First-principles data

At the AM05 level, Mg2GeSnO6 in Cc, monoclinic (biaxially strained by +1.5% in the (100) plane) shows a CBM effective mass of 0.36 m0.
According to rVV10, Ga4TeSe3 in P3m1, trigonal (+2.25% [11-20] uniaxial strain) has a cell length a of 3.939 Å, a unit-cell edge length c of 16.17 Å, a mass per unit volume of 4.851 g/cc, a mean nearest-neighbor separation of 2.524 Å, a shortest bond length from Te to its first coordination sphere of 2.658 Å and a longest Te bond length in the first coordination shell of 2.668 Å.